| formula | symmetry | case | method | remark | result |
|---|---|---|---|---|---|
| SiMe3(OH) adsorbed on α-cristobalite SiO2(101) with 2.4 OSiMe3 and 2.4 OH per nm² | - | coverage 0.61 per nm², intact | r²SCAN+rVV10 | distant slab atoms move, so it may depend on the cell's size; one of several forms of this termination | shortest hydrogen bond donated by surface O-H groups, H···O distance 1.79 angstrom; largest Si-O bond length change upon adsorption 0.013 angstrom; largest O-H bond length change upon adsorption 0.011 angstrom |
| baddeleyite (zirconium(IV) oxide) | - | interstitial palladium (Pdᵢ), at the lowest point of the migration energy curve | DFT (r2SCAN) | not checked against measurements | lowest principal elastic dipole moment at charge 0 (positive sign: defect expands the lattice) 7.9 eV; intermediate eigenvalue of the elastic dipole tensor in charge state 0 (positive for lattice expansion) 11.5 eV; largest principal value of the elastic dipole tensor in charge state 0 (positive for lattice expansion) 16.6 eV |
| NH₃(ad) on a Rh(111) slab preloaded with 1.3 acac ligands per nm² | - | 1.57 nm² cell, acac: acetylacetonate | RPBE//rev-vdW-DF2 | the same calculation in rev-vdW-DF2 missed its lab check on clean surfaces; the clean surface's cell may differ in width | adsorption energy difference from the bare surface (positive if weaker) -0.08 eV |
| Pca2_1 Hf₀.₅Zr₀.₅O₂:(Gd,Ti) with 6.25% Gd and 3.12% Ti on the cation sublattice and 1.56% charge-compensating V_O on the O sublattice | - | zero external stress, single Zr₁₅Hf₁₄Gd₂TiO₆₃ SQS cell, concerted ferroelectric switching by O migration across the cation layers via Pbcm | DFT (PBEsol) | not checked against measurements | switching barrier Eb 137.9 meV per formula unit; energy of the polarization-reversed state with respect to the starting state, for a fixed dopant arrangement 8.3 meV per formula unit; Psp (half the switching charge along c) 67.3 μC cm⁻² |
| P at the coincidence interface of Mo(110) with Ti-terminated TiN(111) | - | substituting on the most open Mo site, one solute atom per 0.98 nm², matched at 14:13 surface cells, rotated by 0.8°, TiN strained by 0.2% and -2.7% | DFT (r2SCAN) | not checked against measurements; an idealized interface, with no sites tried inside the TiN | segregation energy relative to a substitutional site in bulk Mo (negative = favorable segregation) -0.74 eV |
| MeNH2 adsorbed on bare Cu(111) | - | associative (non-dissociative) adsorption at 1.14 nm⁻² | r²SCAN+rVV10 | this method missed its lab check | adsorption energy (negative if bound) -0.99 eV |
| oxygen vacancy in 1:3:6 amorphous In-Ga-Zn oxide (In:Ga:Zn cation ratio) | - | electron chemical potential at the CBM, 32 sampled sites that can bind excess electrons | DFT (r2SCAN) | a learned potential made the glass; not checked against measurements | percentage of sites whose stable charge state is +2 66 %; percentage of sites whose stable charge state is 0 34 % |
| B₂Rh₃Y | P6/mmm, No. 191 | relaxed using the r2SCAN functional | PBEsol + Boltzmann transport with a constant mean free path | the same calculation in r2SCAN missed its lab check; so anisotropic that a polycrystal's value can lie far from the mean | effective carrier density derived from the magnitude of the averaged Hall coefficient at 295 K 7.38 ×10²² cm⁻³; Hall-effect mobility at 295 K per nm of carrier mean free path 0.676 cm2/V·s |
| an interstitial O2 molecule in amorphous InGaZnO4 of low density (4.75 g/cm³) | - | charge -2, as a peroxide ion, with O bonded to Zn at 1.97 Å, In at 2.33 Å, and O bonded to Zn at 1.97 Å, In at 2.24 Å | DFT (r2SCAN) | a learned potential made the glass; in a larger cell the conduction band may take its electrons | r(O–O) 1.529 angstrom; highest defect-mode frequency in the harmonic, fixed-host approximation 824 1/cm; mean QTAIM charge of those O atoms -0.69 e |
| wurtzite GaN | P63mc | Hg on Ga's site, charge -1, no free-carrier scattering, averaged over directions | PBEsol (partly with r²SCAN force constants) + T-matrix and Boltzmann transport | the same calculation in r2SCAN missed its lab check on dopants that give free carriers; the defect's scattering is probably a little low; from a small supercell, whose images affect the defect strongly | defect concentration for a 10% reduction in lattice thermal conductivity at 300 K 2.1e+18 cm⁻³; defect concentration for a 50% reduction in lattice thermal conductivity at 300 K 5.5e+19 cm⁻³ |
| the gas-phase reaction NiF2 → NiF + F | - | - | optB88-vdW//PBE0-D3(BJ) | - | molar enthalpy of reaction at 298 K 499.6 kJ mol⁻¹ |
| monoclinic hafnium(IV) oxide | P2₁/c, No. 14 | rhenium dopant on a hafnium site (Re_Hf), lowest-energy configuration for each charge state | DFT (r2SCAN) | the supercell may bias an open shell's anisotropy; not checked against measurements | biaxial strain coefficient of the formation energy ((001) plane, tensile strain positive) in charge state +1, Fermi energy at the valence-band maximum 92 meV/%; strain derivative of the defect formation energy under uniaxial tension along [100], charge state +1, Fermi level at the VBM 55 meV/% |
| amorphous AlN | - | reaction Al-N + NH3 → Al-NH2 + H-N of one molecule with one Al-N bond, at one 1.9 Å bond picked as typical, with the attacked Al bonded to 4 N, and the leaving N to 4 Al at angles of 112°, 116° and 121° to the bond | PBE0-D3(BJ) on r²SCAN+rVV10 geometries | the same calculation in r2SCAN+rVV10 missed its lab check on reaction energies; a learned potential made the glass; other bonds change too; the search is unsure in glasses with a metal; the attacked bond doesn't fully break | ΔrE relative to the infinitely separated molecule and glass, negative if exoergic 1.42 eV |
| pristine W(110) | - | C atom (in CH3; bonded to 3 H, and to 3 W of the surface) of reacted Pt(MeCp)Me3 (split into C8H13Pt (on W) and CH3 (on W)), θ = 0.88 nm⁻² | r²SCAN+rVV10 | other products may be lower | shortest C–H bond length 1.11 angstrom; largest bonded C–H distance 1.13 angstrom; minimum C–W bond distance to the substrate 2.25 angstrom; length of the longest bond from carbon to surface tungsten 2.53 angstrom; height along the surface normal, measured from the adsorbate-free slab's topmost heavy atom 1.8 angstrom |
| TiB2 | P6/mmm | H trapped at a vacancy of B | r²SCAN+rVV10 on rescaled r²SCAN geometries | not checked against measurements | log10 of the vacancy-to-host-atom ratio at which half of the hydrogen is trapped at 100 °C -24.9; log10 of the vacancy-to-host-atom ratio at which half of the hydrogen is trapped at 400 °C -14.2; log10 of the vacancy-to-host-atom ratio at which half of the hydrogen is trapped at 800 °C -9.3 |
| perovskite-structured BaTiO₃ | - | (110) film at -2% biaxial strain, space group Amm2, pseudocubic axes a ≤ b, single domain at 0 K and fixed strain | DFT-LDA | the same calculation in r2SCAN+rVV10 missed its lab check; the field probably drives it into or near another form; the cell is polar, so this may be a frozen ferroelectric's response; r2SCAN+rVV10 missed a lab check of how strain shifts anatase's soft mode | change in out-of-plane polarization from 0 to 1 MV/cm, for the softer sign of the field 8.65 μC cm⁻²; energy stored per unit volume at a through-thickness field of 1 MV/cm of the softer polarity 5.12 J/cm³ |